Calculations on a carbon–silicon defect pair (C_{N}–Si_{B}) in zinc-blende BN (charge +1, spin 1/2, about C3v symmetry, nucleus: N with 4 B at 1.56 to 1.58 Å, 2.43 Å from the atom with the most spin, mean of 3 alike) with hybrid DFT (HSE06) (remark: probably depends on the cell's size) yield a principal ¹⁴N hyperfine value (smallest in size) of 0.28 MHz, a principal ¹⁴N hyperfine value (middle in size) of 0.33 MHz, a principal ¹⁴N hyperfine value (largest in size) of 13.8 MHz and a core-polarization part of the isotropic ¹⁴N hyperfine coupling of -4.44 MHz.
Calculations on a nitrogen–silicon defect pair (N_{O}–Si_{La}) in hexagonal La₂O₃ (charge +3, spin 1/2, on the O site with 4 La at a mean 2.39 Å, about C1 symmetry, nucleus: N with 1 O at 1.36 Å, 1 Si at 1.82 Å and 2 La at 2.71 to 3.01 Å, part of the defect and with the most spin) with hybrid DFT (HSE06) yield a principal ¹⁴N hyperfine value (smallest in size) of -3.93 MHz, a principal ¹⁴N hyperfine value (middle in size) of -5.86 MHz, a principal ¹⁴N hyperfine value (largest in size) of 95.7 MHz and a core-polarization part of the isotropic ¹⁴N hyperfine coupling of -33.2 MHz.